Calculated properties

[SCAN+rVV10] Ba3Hf2S7 (I4/mmm): harmonic average of the effective mass of holes over crystal directions = 0.809 m_0
[DFT (PBEsol)] Al₆N₃As₂Bi (Cm): average volume per atom = 17 Å^3/atom
[DFT (PBEsol)] RuNi3Ge2Si2 (Amm2), -2% uniaxial strain along [010]: average volume per atom = 12 Å^3/atom
[r2SCAN meta-GGA] ZnSn₄Se₅ (R3̄m): density = 6.093 g/cc, avg. NN distance rNN = 2.921 Å, unit-cell parameter a = 4.160 Å, c = 51.01 Å, avg. NN distance at the Zn site (6 neighbors) = 2.771 Å
[HSE06 hybrid DFT] Co₇Ir (P4/mmm): net magnetic moment μ = 1.9 μB/atom
[DFT (PBEsol)] PtPd₂Ni₆ (C2/m): avg. NN distance at the Ni site (12 neighbors) = 2.562 Å
[HSE03] Pt₂ZnGe₂ (P3̄m1), pressure: 8 GPa: average volume per atom = 16 Å^3/atom
[r2SCAN-L] SmAg₂Ge₂ (I4/mmm): net magnetic moment μ = 1.1 μB/atom
[GAM] CsMnBr₃ (Pm3̄m), at the lattice parameters of CsMnCl₃: net magnetic moment μ = 0.0 μB/atom
[HSE06 hybrid DFT] infinite-layer SrCuO₂ (P4/mmm), pressure: 8 GPa: computed band gap = 0.0 eV; vs measured: SrCuO2 (phase not stated) at ambient pressure: optical gap 1.8 eV (charge-transfer gap)
[DFT-LDA] ZrFeCo₄ (F4̄3m), -3.6% equibiaxial strain in (001), other strain components zero: net magnetic moment μ = 1.1 μB/atom
[HSEsol] CrCoPt₆ (P4mm), (001) biaxial strain, ε = -2%: net magnetic moment μ = 0.0 μB/atom
[DFT (PBEsol)] CdHg₃Te₄ (I4̄2m): average volume per atom = 34 Å^3/atom
[DFT (PBEsol)] Nb₄Ru₅Cu (C2/m): lowest ω_opt(Γ) (< 0 if imaginary) = 72.24 cm⁻¹
[PBEsol+SOC] FeCoAl2 (P4/mmm): density of electronic states g(E) within roughly 0.2 eV on either side of the Fermi level = 0.743 states/eV per atom, max. atomic spin moment ms = 0.546 μB, maximum absolute site-resolved orbital moment m_orb = 0.031 μB
[DFT-LDA] CaMn₂O₃ (Cmmm): density of electronic states g(E) within roughly 0.2 eV on either side of the Fermi level = 0.442 states/eV per atom, spin polarization ratio near the Fermi energy = -36.31 %, max. atomic spin moment ms = 3.611 μB
[N12-SX] CdI2-type SiS₂: computed band gap = 2.4 eV
[PET-MAD-S 1.6+D3(BJ) (machine-learned potential)] ScAg₂AsS₄ (P2/m): lowest ω_opt(Γ) (< 0 if imaginary) = -102.4 cm⁻¹
[SevenNet-l3i5 (machine-learned potential)] Pb3HfMn2O9 (P-3m1): lowest ω_opt(Γ) (< 0 if imaginary) = -88.11 cm⁻¹
[HISS+SOC] NbV2Sn (Ama2): density of electronic states g(E) within roughly 0.2 eV on either side of the Fermi level = 0.755 states/eV per atom
[LDA (VWN)] MnFe₂ (Fmmm), (001) biaxial strain, ε = +0.8%: density of electronic states g(E) within roughly 0.2 eV on either side of the Fermi level = 1.288 states/eV per atom, average Fermi velocity = 2.925 10⁵ m/s, spin polarization ratio near the Fermi energy = 41.29 %, max. atomic spin moment ms = 2.036 μB
[HSE06@PBE] KNaTa₂O₆ (Amm2), (100) biaxial strain, ε = -1.5%: computed band gap = 4.0 eV
[DFT (PBEsol)] Co₆PdNi (Pmm2): average volume per atom = 11 Å^3/atom
[DFT (PBEsol)] LaMnPtGe₂ (I4̄m2), (001) biaxial strain, ε = -1%: net magnetic moment μ = 0.0 μB/atom
[vdW-DF-C09] ZrAs₂O₆F₂ (P3̄m1): computed Eg^dir = 3.589 eV
[r2SCAN meta-GGA] Al₅CuSe₆S₂ (R3m): me* = 0.23 m_0
[HSE06 hybrid DFT] LiIn₇ (Fm3̄m) (remark: doubtful: it includes the strain energy of another functional's geometry): ΔHf = -0.1 eV per atom
[PET-MAD-S 1.6 (machine-learned potential)] ZnBe₂S₃ (Cc): average volume per atom = 16 Å^3/atom
[PET-MAD-S 1.6+D3(BJ) (machine-learned potential)] C₈H₁₂ (C2/c), pressure: 2 GPa (remark: without LO-TO splitting): ω_max(Γ) = 3231 cm⁻¹
[DFT (PBEsol)] Hf₂CN₄ (P3̄m1): average volume per atom = 12 Å^3/atom
[rev-vdW-DF2] TlPb₂F₅ (I4/mmm): polycrystalline shear modulus in the Voigt-Reuss-Hill approximation = 13.77 GPa, Young's modulus (Voigt–Reuss–Hill average) = 35.95 GPa, elastic stiffness coefficient c11 = 93.93 GPa, elastic stiffness coefficient c12 = 38.90 GPa, elastic stiffness coefficient c13 = 7.58 GPa
[HSE06 hybrid DFT] Rh6Pt (C2/m), +0.8% uniaxial strain along [010]: density of electronic states g(E) within roughly 0.2 eV on either side of the Fermi level = 0.898 states/eV per atom, strain-induced change in total energy = 0.904 meV/atom, stress along the uniaxial loading direction (positive for tension) = 2.659 GPa